r²SCAN predicts that La2Ti2O5Se2 (C2/m) has a b-axis hole mass mh,b of 0.38 m₀ and an effective mass of holes in the a direction of 0.66 m₀. r²SCAN gives Hf5ZrFe4 (P4/mmm) a Hf 5d PDOS per atom integrated over occupied states of 3.1, a barycentre of the filled part of the Hf 5d band referenced to the Fermi energy of -2.12 eV, a Zr 4d PDOS per atom integrated over occupied states of 3.2, a barycentre of the filled part of the Zr 4d band referenced to the Fermi energy of -1.24 eV, a Fe 3d PDOS per atom integrated over occupied states of 6.9 and a barycentre of the filled part of the Fe 3d band referenced to the Fermi energy of -1.55 eV. r²SCAN gives Zr5Bi (Cmmm, orthorhombic) a net magnetization of 0.06 μB per atom. r²SCAN gives Mo2SbS2 (P2_1/m, monoclinic) a bulk modulus B of 86 GPa. r²SCAN gives PdCuAs (I4mm) a density of electronic states at εF of 0.38 per eV per atom. r²SCAN+U predicts that PbMnPuO5 (P-1, triclinic) has a Pu 6d PDOS per atom integrated over occupied states of 1.6, a centre of gravity of the occupied Pu 6d states with respect to the top of the valence band of -4.19 eV, a Pu 5f PDOS per atom integrated over occupied states of 4.7, a centre of gravity of the occupied Pu 5f states with respect to the top of the valence band of -2.20 eV, an O 2p PDOS per atom integrated over occupied states of 4.7 and a centre of gravity of the occupied O 2p states with respect to the top of the valence band of -3.09 eV. r²SCAN predicts that NdCu4Au (F-43m, cubic) has an E_f of -0.30 eV atom⁻¹. r²SCAN predicts that K4Ca(CN2)3 (Im-3m, cubic) has an avg. Bader charge (K) of 0.81 e, an avg. Bader charge (Ca) of 1.63 e, an avg. Bader charge (C) of 1.64 e and an avg. Bader charge (N) of -1.63 e. r²SCAN predicts that Sr3Ag8Al3 (C2/m) has a volume per atom of 22.3 Å3/atom. r²SCAN+U predicts that ZnCoP2O7 (P-1, triclinic) has a hydrostatic pressure coefficient of the energy gap of 16.2 meV/GPa, a theoretical dE_g/d ln V of -1.09 eV, a theoretical rate of change of the minimum vertical gap with the natural logarithm of volume of -0.54 eV, a normalized volume derivative of the magnetic moment, (V/M)(dM/dV) of -0.01 and a K of 66.9 GPa. r²SCAN predicts that Au6Zn8Sn (R-3, rhombohedral) has a gold 5d density of states at the Fermi energy per eV per gold atom of 0.049, a zinc 3d density of states at the Fermi energy per eV per zinc atom of 0.005, a tin 5s density of states at the Fermi energy per eV per tin atom of 0.047 and a tin 5p density of states at the Fermi energy per eV per tin atom of 0.47. r²SCAN gives ordered Ba0.75Ca0.25Au (P4/mmm, tetragonal) a reflectance (λ = 450 nm) of 29 %, a reflectance (λ = 550 nm) of 30 %, a reflectance (λ = 633 nm) of 46 % and a reflectance (λ = 650 nm) of 49 %.